DFT results

Q: What does rev-vdW-DF2 give for CH3CH2CH2CH3(a) → CH3CH2CH2CH2(a) + H(a) on the Ir(211) facet (remark: not checked against measurements)?
A: The reaction energy E_rxn, non-interacting separate adsorbates is -0.66 eV.

Task: estimate the RPBE ΔSCF on r²SCAN+rVV10 geometries result for a C atom (bonded to 3 H and C; C-C 1.52 Å; one of 2 alike) of intact adsorbed GaEt3 on Mo(110), with half a layer of O in threefold hollows (2×1) (coverage 0.89 per nm²) (remark: its lab check passed, but had no case like this; at best metastable, as a reacted form is lower).
Answer: carbon 1s electron binding energy below the Fermi level after calibration against a single experimental peak 283.83 eV

Q: What does PBE0-D3(BJ)/SMD//B3LYP-D4 give for the aqueous cleavage of the Si-Si bond of SiH(OSiH3)(SiH3)-SiH3 (a cluster model of silicon's native oxide) by F⁻ (1 M etchant, 3 more waters treated explicitly, associative channel) (remark: this method missed its lab check)?
A: The reactant-complex free energy at 25 °C, referenced to the free reactants is 26.6 kJ/mol, the free energy of intermediate 1 (adduct) at 25 °C with respect to the separated reactants is 34.3 kJ/mol, the Gibbs free energy change at 25 °C from the separated reactants to the second intermediate, with the bond broken and a new group bonded to the central atom is 68.9 kJ/mol, the G(Int3) − G(separated reactants) at 25 °C (Int3: bond cleaved, new group on the centre) is 74.7 kJ/mol, the Gibbs free energy of the fourth transition state (H transfer) relative to the separated reactants at 25 °C is 74.6 kJ/mol and the free energy of the product complex with respect to the isolated reactants at 25 °C is -40.6 kJ/mol.

Q: What does HISS give for V_O near the interface of orthorhombic Hf0.5Zr0.5O2 with its (100) face on amorphous SiO2 (site bonded to 1 Hf and 1 Zr, 0.4 Å on the orthorhombic Hf0.5Zr0.5O2 side of interface 2) (remark: one site in one model; a metastable level in HSE06; the same calculation in HSE06 missed its lab check)?
A: The position of the +2/+1 level above the valence-band top of orthorhombic Hf0.5Zr0.5O2 is 5.28 eV and the position of the +1/0 level above the valence-band top of orthorhombic Hf0.5Zr0.5O2 is 5.21 eV.

Q: What does HSE06 (partly with r²SCAN force constants) + T-matrix and Boltzmann transport give for a Zn_i center in Ge-I (neutral point defects, number density 1·10²⁰ cm⁻³) (remark: the same calculation in r2SCAN missed its lab check; from a small supercell, whose images affect the defect strongly)?
A: The lattice thermal conductivity κ_L at 200 K is 57.3 W m⁻¹ K⁻¹, the lattice thermal conductivity κ_L at 400 K is 31.8 W m⁻¹ K⁻¹ and the lattice thermal conductivity κ_L at 600 K is 22.3 W m⁻¹ K⁻¹.

Q: What does ωB97M-V/C-PCM//B3LYP-D4 give for aqueous Si-N acid hydrolysis of Si(NH2)2F-NH2 (SiN cluster model) with H3O⁺ (1 M etchant, 3 more waters treated explicitly, associative channel) (remark: this method missed its lab check)?
A: The reactant-complex free energy at 25 °C, referenced to the free reactants is -8.7 kJ/mol, the relative Gibbs energy of TS1 (Si-O formation, 25 °C, separated reactants taken as zero) is 1.4 kJ/mol, the free energy of intermediate 1 (adduct) at 25 °C with respect to the separated reactants is -26.5 kJ/mol, the G(INT2, adduct) − G(separated reactants) at 25 °C is -26.7 kJ/mol, the free energy of adduct intermediate IM3 with respect to the isolated reactants at 25 °C is -12.4 kJ/mol and the ΔG_IM4 relative to the sum of the isolated reactants (adduct, T = 25 °C) is -85.7 kJ/mol.

Q: What does r²SCAN+rVV10 give for charge-compensated Gd-doped tetragonal ZrO2 (P42/nmc) with Gd on 6.25% of cation sites and vacancies on 1.56% of O sites (coherent with the (001) plane of the polar phase at -2% biaxial strain, in its own most stable orientation, one SQS supercell (Zr30Gd2O63)) (remark: not checked against measurements; 4f levels left out)?
A: The computed electronic band gap (counting any defect levels) is 4.46 eV.

Task: estimate the HSE06-D3(BJ)//r²SCAN+rVV10 with a ωB97M-V cluster correction result for the reaction Ge2H6(g) → Ge2H5* + H* (dissociative adsorption) at two bonded surface atoms (bare Si and bare Si) on hydrogen-passivated silicon (110) surface outside the reaction site (1.25 nm² simulation cell) (remark: r2SCAN+rVV10 missed its lab check on barriers; other bonds change too; the product isn't quite the equation's).
Answer: backward reaction barrier 1.52 eV

Q: What does GGA-PBEsol give for the (10-11)-twin boundary in WC-prototype TaN (remark: not checked against measurements)?
A: The GB energy is 1.628 J/m².

Q: What does CCSD(T)//ωB97X-D3(BJ) give for CBr3⁺ formation from gas-phase CFBr3 (e⁻ + CFBr3 → CBr3⁺ + F + 2e⁻)?
A: The E_th (thermochemical, 0 K) is 12.23 eV.

Q: What does ωB97M-V without VV10//ωB97X-D3(BJ) give for gaseous BBr3(PMe3) (name: tribromo(trimethylphosphine)boron) (remark: not checked against measurements)?
A: The orientationally averaged static electronic polarizability is 20.9 Å^3.

Q: What does rev-vdW-DF2 give for free-standing 2H-MoS2 ML with Fe at one Mo site and an H atom adsorbed beside it (remark: not checked against measurements)?
A: The formation energy when neutral (from bcc Fe, H2 gas and bcc Mo) is 3.08 eV.